When C17H13BrN4O2S in P-1 is calculated with r2SCAN+rVV10, the quadrupole coupling size (Br) is 536 MHz and the highest NQR line (Br) is 268 MHz. When HfNbB$_4$ in P6/mmm is calculated with DFT-r2SCAN, the quadrupole coupling size (Nb) is 19.7 MHz, the highest NQR line (Nb) is 3.29 MHz, the field gradient Vzz (B) is 0.04 ×10²¹ V/m², the field gradient's asymmetry (B) is 0.00, the quadrupole coupling size (B) is 0.043 MHz and the highest NQR line (B) is 0.022 MHz. We ran DFT-r2SCAN on NaVSe$_2$ in R$\bar{3}$m and found that its quadrupole coupling size (V) is 7.75 MHz, its highest NQR line (V) is 1.65 MHz, its field gradient Vzz (Se) is -4.54 ×10²¹ V/m² and its field gradient's asymmetry (Se) is 0.26. We ran DFT-r2SCAN on Sc$_3$ZnN in Imma and found that its quadrupole coupling size (N) is 0.083 MHz and its highest NQR line (N) is 0.070 MHz. We ran r2SCAN+rVV10 on BaAu$_2$GeSe$_3$S in P1 and found that its quadrupole coupling size (Ge) is 4.49 MHz, its highest NQR line (Ge) is 0.727 MHz, its field gradient Vzz (S) is -12.3 ×10²¹ V/m², its field gradient's asymmetry (S) is 0.93, its quadrupole coupling size (S) is 20.7 MHz and its highest NQR line (S) is 11.7 MHz. We ran DFT-r2SCAN on SrZnGe$_2$ in Cmcm and found that its quadrupole coupling size (Zn) is 5.53 MHz and its highest NQR line (Zn) is 1.60 MHz. When RbLi₂InCl₆ in R3̄ is calculated with r2SCAN+rVV10, the quadrupole coupling size (Li) is 0.0061 MHz, the highest NQR line (Li) is 0.003 MHz, the field gradient Vzz (In) is 0.94 ×10²¹ V/m², the field gradient's asymmetry (In) is 0.00, the quadrupole coupling size (In) is 17.6 MHz and the highest NQR line (In) is 2.93 MHz. When LiAlTe2 in I-42d is calculated with r2SCAN+rVV10, the quadrupole coupling size (Al) is 0.437 MHz, the highest NQR line (Al) is 0.131 MHz, the field gradient Vzz (Te) is -28.1 ×10²¹ V/m² and the field gradient's asymmetry (Te) is 0.83. When CuAlP$_2$S$_6$ in R3 is calculated with r2SCAN+rVV10, the quadrupole coupling size (Al) is 0.667 MHz and the highest NQR line (Al) is 0.200 MHz. When Nb$_2$V$_3$Si in R$\bar{3}$m is calculated with DFT-r2SCAN, the quadrupole coupling size (V) is 2.06 MHz, the highest NQR line (V) is 0.413 MHz, the field gradient Vzz (Si) is -3.10 ×10²¹ V/m² and the field gradient's asymmetry (Si) is 0.00. When Gd$_2$Ta$_2$O$_7$Cl$_2$ in C2/m is calculated with DFT-r2SCAN, the quadrupole coupling size (Ta) is 1061 MHz, the highest NQR line (Ta) is 227 MHz, the field gradient Vzz (Cl) is -3.64 ×10²¹ V/m², the field gradient's asymmetry (Cl) is 0.96, the quadrupole coupling size (Cl) is 7.20 MHz and the highest NQR line (Cl) is 4.11 MHz. When Rb$_2$PbI$_2$Br$_2$ in I4/mmm is calculated with r2SCAN+rVV10, the quadrupole coupling size (Br) is 130 MHz and the highest NQR line (Br) is 66.4 MHz. We ran r2SCAN+U on MnVO$_4$ in C2/m and found that its quadrupole coupling size (V) is 4.53 MHz and its highest NQR line (V) is 0.970 MHz. When Mg$_2$NiTa$_2$O$_8$ in C2/c is calculated with r2SCAN+U, the quadrupole coupling size (Ni) is 8.76 MHz, the highest NQR line (Ni) is 4.38 MHz, the field gradient Vzz (Ta) is 14.6 ×10²¹ V/m², the field gradient's asymmetry (Ta) is 0.35, the quadrupole coupling size (Ta) is 1115 MHz and the highest NQR line (Ta) is 236 MHz. We ran r2SCAN+rVV10 on Cs$_3$LiPa$_3$Se$_8$ in R$\bar{3}$m and found that its quadrupole coupling size (Li) is 0.026 MHz and its highest NQR line (Li) is 0.013 MHz. When KNaHg$_2$Br$_6$ in R$\bar{3}$ is calculated with r2SCAN+rVV10, the quadrupole coupling size (Na) is 0.258 MHz, the highest NQR line (Na) is 0.129 MHz, the field gradient Vzz (Br) is 37.8 ×10²¹ V/m², the field gradient's asymmetry (Br) is 0.12, the quadrupole coupling size (Br) is 282 MHz and the highest NQR line (Br) is 141 MHz. We ran r2SCAN+rVV10 on CsInO in Cmce and found that its quadrupole coupling size (In) is 243 MHz, its highest NQR line (In) is 39.5 MHz, its field gradient Vzz (O) is -5.33 ×10²¹ V/m², its field gradient's asymmetry (O) is 0.91, its quadrupole coupling size (O) is 3.30 MHz and its highest NQR line (O) is 0.885 MHz. We ran r2SCAN+U on BaSrFeO4 in Cmcm and found that its quadrupole coupling size (Sr) is 6.05 MHz, its highest NQR line (Sr) is 0.930 MHz, its field gradient Vzz (Fe) is -3.36 ×10²¹ V/m² and its field gradient's asymmetry (Fe) is 0.01. When LaIrPdGe2 in P4/nmm is calculated with DFT-r2SCAN, the quadrupole coupling size (Pd) is 87.1 MHz and the highest NQR line (Pd) is 26.1 MHz. When Nd3Ni6Ga2 in Im-3m is calculated with DFT-r2SCAN, the quadrupole coupling size (Ga) is 13.6 MHz and the highest NQR line (Ga) is 6.82 MHz. We ran r2SCAN+U on Sr$_2$NpZrO$_6$ in C2/m and found that its quadrupole coupling size (Zr) is 10.0 MHz and its highest NQR line (Zr) is 3.01 MHz. When Ca$_2$InSbAs in P2$_1$/m is calculated with r2SCAN+rVV10, the quadrupole coupling size (Sb) is 398 MHz, the highest NQR line (Sb) is 114 MHz, the field gradient Vzz (As) is 13.0 ×10²¹ V/m², the field gradient's asymmetry (As) is 0.40, the quadrupole coupling size (As) is 97.5 MHz and the highest NQR line (As) is 50.0 MHz. We ran r2SCAN+U on Mg₂MnWO₆ in P2₁/c and found that its quadrupole coupling size (Mn) is 57.5 MHz, its highest NQR line (Mn) is 15.6 MHz, its field gradient Vzz (W) is -9.30 ×10²¹ V/m² and its field gradient's asymmetry (W) is 0.50. When KSrNb$_2$O$_6$F in Immm is calculated with DFT-r2SCAN, the quadrupole coupling size (Nb) is 47.2 MHz, the highest NQR line (Nb) is 7.84 MHz, the field gradient Vzz (F) is 3.13 ×10²¹ V/m² and the field gradient's asymmetry (F) is 0.01. When Cs2(N3)Cl in P4/mbm is calculated with r2SCAN+rVV10, the quadrupole coupling size (Cl) is 0.370 MHz and the highest NQR line (Cl) is 0.185 MHz. We ran DFT-r2SCAN on Ba$_3$ScNb$_2$O$_9$ in P$\bar{3}$m1 and found that its quadrupole coupling size (Nb) is 1.36 MHz and its highest NQR line (Nb) is 0.226 MHz. We ran DFT-r2SCAN on Sc$_4$AsO$_2$ in Cccm and found that its quadrupole coupling size (O) is 0.197 MHz and its highest NQR line (O) is 0.054 MHz. We ran DFT-r2SCAN on Ca$_2$Cu$_4$Ga$_3$Ge in P$\bar{4}$m2 and found that its quadrupole coupling size (Ge) is 37.4 MHz and its highest NQR line (Ge) is 6.24 MHz. We ran DFT-r2SCAN on Ta2MoPd in P4/mmm and found that its quadrupole coupling size (Mo) is 3.01 MHz, its highest NQR line (Mo) is 0.903 MHz, its field gradient Vzz (Pd) is -5.70 ×10²¹ V/m², its field gradient's asymmetry (Pd) is 0.00, its quadrupole coupling size (Pd) is 91.0 MHz and its highest NQR line (Pd) is 27.3 MHz. We ran DFT-r2SCAN on NaCaBiF6 in P3 and found that its quadrupole coupling size (Ca) is 0.455 MHz, its highest NQR line (Ca) is 0.097 MHz, its field gradient Vzz (Bi) is 3.64 ×10²¹ V/m², its field gradient's asymmetry (Bi) is 0.00, its quadrupole coupling size (Bi) is 37.1 MHz and its highest NQR line (Bi) is 6.19 MHz. When Cu2InAlSe4 in I-4 is calculated with DFT-r2SCAN, the quadrupole coupling size (Al) is 0.603 MHz, the highest NQR line (Al) is 0.181 MHz, the field gradient Vzz (Se) is -12.8 ×10²¹ V/m² and the field gradient's asymmetry (Se) is 0.87. When Li$_2$HgO$_2$ in I4/mmm is calculated with DFT-r2SCAN, the quadrupole coupling size (O) is 9.11 MHz and the highest NQR line (O) is 2.73 MHz.